crystal; symmetry; method; result
CsMoO3(IO3); Pna21, No. 33; r²SCAN; "nearest-neighbour Mo–O distance 1.72 angstrom; nearest-neighbour I–O distance 1.81 angstrom; nearest-neighbour Cs–O distance 3.03 angstrom"
EuPd2Si2; I4/mmm, No. 139; r²SCAN; bulk modulus B 116 GPa
YMn6Si6; P6/mmm, No. 191; r²SCAN; "elastic tensor component C11 307 GPa; elastic tensor component C12 80.2 GPa; elastic tensor component C13 59.1 GPa; elastic tensor component C33 399 GPa; elastic tensor component C44 111 GPa"
MgPd2Ga2; P4/mbm, No. 127; r²SCAN; "average net Bader charge per Mg atom 1.55 e; average net Bader charge per Pd atom -1.03 e; average net Bader charge per Ga atom 0.26 e"
Sc5Ir4Si10; P4/mbm, No. 127; r²SCAN; "Sc 3d electron count per atom (filled states) 1.9; mean energy of the filled scandium 3d states measured from the Fermi level -2.44 eV; Ir 5d electron count per atom (filled states) 8.1; mean energy of the filled iridium 5d states measured from the Fermi level -3.94 eV; Si 3p electron count per atom (filled states) 2.9; mean energy of the filled silicon 3p states measured from the Fermi level -3.94 eV"
Ti5Sn3O; P63/mcm, No. 193; r²SCAN; "unscreened free-carrier plasma energy ħω_p 2.38 eV; minimum unscreened plasma energy over polarizations 1.72 eV; energy of the lowest plasmon mode 16.06 eV; total solar absorptance of an opaque surface 47 %; luminous transmittance T_lum for a 10 nm thin film 26 %; spectral extent of optical hyperbolicity 0.00 eV"
Ba3RhAg2; Pnma; r²SCAN; "Ba 5d contribution to N(E_F) in states per eV per Ba atom 0.69; Rh 4d contribution to N(E_F) in states per eV per Rh atom 0.44; Ag 4d contribution to N(E_F) in states per eV per Ag atom 0.034"
MgIn5Sn; P4/mmm, No. 123; r²SCAN; "real part ε_1 of the complex permittivity for 633 nm light -38; imaginary part of the dielectric function at 633 nm 22"